Simulation summary

a SrPt2Ge(10-10) slab [P6_3/mmc] (film thickness 7.5 Å) was studied in HSE06 hybrid DFT, where its electron work function equals 3.47 eV.
Ag5Cu3 [R-3m] was studied in vdW-DF2 (remark: doubtful: it includes the strain energy of another functional's geometry), where its formation energy equals 0.22 eV per atom.
Within GGA-PBEsol, Sn on the Ti site in r-TiAl2 (substituted fraction x = 1/8) is found to have a substitution energy E_sub of 2.48 eV.
Within r2SCAN meta-GGA, the (110) surface of MnCo4Al5 [P4/mmm] (6.0 Å film) is found to have a magnetization M of 0.61 μ_B/atom.
Ge on the As site in Ba2CdAsBi [Cmc2_1] (substituted fraction x = 1/6) was studied in r²SCAN+D3(BJ), where its net μ_spin per cell equals 0.909 μB and its largest local spin magnetic moment μ_spin equals 0.302 μB.
Neutral Sc on the In site in Sc3Ru2In3 [P31m] (24-atom simulation cell) was studied in HSE06 hybrid DFT, where its near-Fermi-level density of states (DOS, window half-width ≈ 0.4 eV) equals 0.516 states/eV per atom.
The (010) surface of ScInAlN3 [C2/c] (14.0 Å film) was studied in HSE06 hybrid DFT, where its calculated E_gap equals 0.70 eV.
Within GGA-PBEsol, a TaW2Mo2(0001) slab [R-3m] (film thickness 13.7 Å) is found to have an electron work function of 4.11 eV.
Within HSE06 hybrid DFT, a Sc2In2GaN5(010) slab [Immm] (film thickness 4.6 Å) is found to have an average nearest-neighbor distance of 2.171 Å, a slab thickness between the outermost nuclei of 2.423 Å and a minimum atomic pair distance r_min of 2.052 Å.
Within PET-OMat-S+D3(BJ) (machine-learned potential), SbS2 [C2/m] is found to have a cell volume per atom of 22.7 Å^3/atom.
Within r2SCAN meta-GGA, a Ta2NbVN4(11-20) slab [P-6m2] (film thickness 4.3 Å) is found to have an electron work function of 3.98 eV.
The (100) surface of Ag2In3Sn2 [C2/m] (8.3 Å film) was studied in r²SCAN+SOC (remark: doubtful: it includes the strain energy of another functional's geometry), where its γ_surf equals 0.40 J m-2.
InTiF5 [Imm2] was studied in HSE06 hybrid DFT (remark: doubtful), where its electron band mass equals 3.17 m_0.
An atomically thin sheet of Ta2W2S7Se [Cm] (N = 2 layers) was studied in HISS, where its calculated E_gap equals 0.43 eV.
Ta on the Sc site in Sc4Os7Ge6 [Im-3m] (substituted fraction x = 1/8) was studied in GGA-PBEsol, where its near-Fermi-level density of states (DOS, window half-width ≈ 0.4 eV) equals 0.646 states/eV per atom.
Within r2SCAN meta-GGA, a (001) film of CoCr2Te4 (about 12 Å thick (on the ordered crystal's own axes)) is found to have a near-Fermi-level density of states (DOS, window half-width ≈ 0.2 eV) of 0.464 states/eV per atom, a spin polarisation in the vicinity of the Fermi level of 47.92 % and a largest local spin magnetic moment μ_spin of 3.619 μB.